Simulation summary

Within PBEsol ΔSCF on r2SCAN+rVV10 geometries, a surface Si atom (bonded to O and 2 Si, and to C of the adsorbate; 1.4 Å below the adsorbate-free surface's top heavy atom) beside reacted C2H2 (inserted into a surface Si-Si bond) on Si(100)-(2×1) with one OH and one H coadsorbed on each dimer in a non-alternating arrangement along the row (adsorption density 0.85 nm⁻²) (remark: the surface is metastable, as it has a lower form; other products may be lower) is found to have a binding energy Eb of the silicon 2p3/2 level with respect to the vacuum level of the surface without adsorbates (calibrated to one measured line) of 104.70 eV and a ΔBE(Si 2p3/2) vs. the substrate peak of 0.99 eV.
A surface Si atom (bonded to O and 2 C; 1.4 Å below the adsorbate-free surface's top heavy atom) beside reacted atomic H (turned into CH4 (with CH3 from the slab, with no bond to the surface)) on α-cristobalite SiO2(101) with 2.4 OSiMe3 and 2.4 OH per nm² (coverage 0.61 per nm²) was studied in HSE06 ΔSCF on r2SCAN+rVV10 geometries (remark: its lab check passed, but had no case like this; one of several forms of this termination; other products may be lower), where its binding energy Eb of the silicon 2p3/2 level with respect to the vacuum level of the surface without adsorbates (calibrated to one measured line) equals 106.15 eV and its ΔBE(Si 2p3/2) vs. the substrate peak equals -1.72 eV.
A surface Si atom (bonded to 3 N, and to F of the adsorbate; 0.2 Å below the adsorbate-free surface's top heavy atom; Si-N 1.68 to 1.77 Å, Si-adsorbate F 1.57 Å; one of 3 alike) beside reacted octafluorocyclobutane (split into C4F5 (on N and Si) and 3 × F (on Si)) on β-Si3N4 (0001) surface without adsorbates (adsorption density 0.67 nm⁻²) was studied in r2SCAN ΔSCF on r2SCAN+rVV10 geometries (remark: its lab check passed, but had no case like this; the surface is metastable, as it has a lower form; other products may be lower), where its binding energy Eb of the silicon 2p3/2 level with respect to the vacuum level of the surface without adsorbates (calibrated to one measured line) equals 106.89 eV, its ΔBE(Si 2p3/2) vs. the substrate peak equals 0.08 eV, its initial-state part of BE(Si 2p3/2) − BE(substrate Si 2p3/2) equals 0.38 eV and its final-state contribution to the Si 2p3/2 core-level shift relative to the substrate peak equals -0.30 eV.
A surface Si atom (bonded to Si and 4 Ti, and to Ti of the adsorbate; level with the adsorbate-free surface's top heavy atom) beside reacted Ti(NEtMe)4 (split into C9H24N3Ti (on Si and Ti) and C3H8N (on Ti)) on pristine (001) facet of C54-type TiSi2 (adsorption density 0.64 nm⁻²) was studied in PBEsol ΔSCF on r2SCAN+rVV10 geometries (remark: its lab check passed, but had no case like this; the thin slab distorts; the surface is metastable, as it has a lower form; other products may be lower), where its Si 2p3/2 BE (vs. EF, one-point calibration to experiment) equals 98.93 eV and its ΔBE(Si 2p3/2) vs. the substrate peak equals -0.23 eV.
A surface Si atom (bonded to 4 Ni and Si, and to S of the adsorbate; 0.1 Å above the adsorbate-free surface's top heavy atom; one of 2 alike) beside intact adsorbed SF4 on clean NiSi(010) (Pnma setting, b the shortest axis) (adsorption density 0.89 nm⁻²) was studied in PBEsol ΔSCF on r2SCAN+rVV10 geometries (remark: its lab check passed, but had no case like this; the thin slab distorts; the surface is metastable, as it has a lower form; at best metastable, as a reacted form is lower), where its Si 2p3/2 BE (vs. EF, one-point calibration to experiment) equals 99.43 eV and its ΔBE(Si 2p3/2) vs. the substrate peak equals -0.34 eV.
A Si atom (bonded to 3 C and Cl) of intact adsorbed SiMe3Cl on bare anatase TiO2(101) (coverage 0.86 per nm²) was studied in PBEsol ΔSCF on r2SCAN+rVV10 geometries (remark: its lab check passed, but had no case like this; at best metastable, as a reacted form is lower), where its binding energy Eb of the silicon 2p3/2 level with respect to the vacuum level of the surface without adsorbates (calibrated to one measured line) equals 106.71 eV.
Within PBEsol ΔSCF on r2SCAN+rVV10 geometries, a Si atom (in Cl3Si; bonded to 3 Cl, and to O of the surface) of reacted SiCl4 (split into Cl3Si (on O) and Cl (on Hf)) on am-HfO2 with a surface F concentration of 6.7 at./nm² (adsorption density 0.84 nm⁻²) (remark: its lab check passed, but had no case like this; one small patch, and a learned potential made the glass; the surface is metastable, as it has a lower form; other products may be lower) is found to have a binding energy Eb of the silicon 2p3/2 level with respect to the vacuum level of the surface without adsorbates (calibrated to one measured line) of 108.78 eV.
Within r2SCAN ΔSCF on r2SCAN+rVV10 geometries, a surface Si atom (bonded to Si and 2 Ge, and to In of the adsorbate; 1.9 Å below the adsorbate-free surface's top heavy atom) beside reacted InMe3 (split into CH3ClIn (with Cl from the slab, on Si) and C2H6 (with no bond to the surface)) on Si0.5Ge0.5(100)-(2×1), with one Cl on each dimer atom (coverage 0.82 per nm²) (remark: its lab check passed, but had no case like this; one random arrangement of the alloy; other products may be lower) is found to have a binding energy Eb of the silicon 2p3/2 level with respect to the vacuum level of the surface without adsorbates (calibrated to one measured line) of 105.10 eV, a ΔBE(Si 2p3/2) vs. the substrate peak of -0.21 eV, an initial-state part of BE(Si 2p3/2) − BE(substrate Si 2p3/2) of -0.17 eV and a final-state contribution to the Si 2p3/2 core-level shift relative to the substrate peak of -0.04 eV.